{"compound": "Pd-Ni-Sn compound PdNiSn4", "space_group": "P4/mmm, #123", "system": "(1 0 1) face, 11.0 Å thick film", "method": "MACE-MPA-0 (machine-learned potential)", "surface energy [J/m2]": 0.53}